First-principles data

TaNi₂Te₃, Mn-on-Ni substitution (9-fold site) in a sheet, 1 of 12 replaced | r²SCAN | density of states within about 0.4 eV of the Fermi level 0.468 states/eV per atom | spin polarisation near the Fermi level -7.63 % | net spin moment of the cell 4.175 μB | largest spin moment on one atom 3.595 μB
ordered Ba₀.₅Sr₀.₅PdZn (space group P3̄m1) | HSE06 | density of states within about 0.4 eV of the Fermi level 0.340 states/eV per atom
CaPt₂ZnSi (space group P4/nmm), neutral Pt on the Si site, 30-atom supercell | HSE06 | density of states within about 0.4 eV of the Fermi level 0.345 states/eV per atom
tetra-auricupride (AuCu), Cr-on-Au substitution, 1 of 16 replaced | optPBE-vdW | density of states within about 0.4 eV of the Fermi level 0.300 states/eV per atom | spin polarisation near the Fermi level -3.81 % | largest spin moment on one atom 3.358 μB
Y₂Pt₈P (space group Cm), neutral N interstitial, 33-atom supercell | r2SCAN+SOC | density of states within about 0.4 eV of the Fermi level 0.428 states/eV per atom
MgMnSn₄ (space group Fmmm), Cu-on-Mn substitution, 1 of 4 replaced | HSE06 | density of states within about 0.4 eV of the Fermi level 0.357 states/eV per atom | spin polarisation near the Fermi level 3.07 % | net spin moment of the cell 2.619 μB | largest spin moment on one atom 3.843 μB
Ir₃Si (space group I4/mcm), Sc-on-Ir substitution (13-fold site), 1 of 24 replaced | r2SCAN+SOC | density of states within about 0.4 eV of the Fermi level 0.548 states/eV per atom
TiHf₅C₅N (space group P2/m), neutral interstitial C, 24-atom supercell | HSE06 | density of states within about 0.4 eV of the Fermi level 0.136 states/eV per atom